Computed values

According to r2SCAN, hcp Cd (space group P63/mmc) (remark: doubtful: it relaxed to a cell whose proportions differ from the given one's by over 8%) has a lowest optical phonon at the zone centre (negative if imaginary) of 35.73 cm⁻¹.

According to PBEsol, ZnSe ((111) in-plane biaxial strain of +2%) has a lowest optical phonon at the zone centre (negative if imaginary) of 197.9 cm⁻¹.